1. KRhF6 in R-3m, (11-20) surface plane, 11.3-Å-thick slab: r2SCAN magnetic moment 0.25 Bohr magnetons per atom
2. Ti3AsSe3 in P6_3/m, (0001) surface plane, 3.5-Å-thick slab: PBEsol electron affinity 4.71 eV
3. Co4Rh2Ni5 in P1: PBEsol average distance from Co to its 12 nearest neighbors 2.500 Å
4. BeZnTe2 in P3m1, neutral Te interstitial, 36-atom cell: LDA computed widest band gap in the vicinity of the Fermi level 1.393 eV, computed energy gap between occupied and unoccupied states 1.393 eV
5. Y2BiO2 in I4/mmm, In substituting for Bi, 11.1% In: r2SCAN cell length a 3.859 Å, c 13.59 Å, ⟨d⟩ from the doped site to its 20 NNs 3.757 Å, relative variation of the volume per atom 0.252 %
6. CuAuO2 in P63/mmc, (10-10) surface, 7.7 Å film: HSE06 (remark: doubtful) work function Φ 6.24 eV
7. YPdGe2 in Cmcm, (001) surface, 6.4 Å film: HSE06 work function Φ 4.07 eV
8. CaAu2AgZn2 in P-3m1, (10-10) surface, 7.7 Å film: PBEsol work function Φ 4.49 eV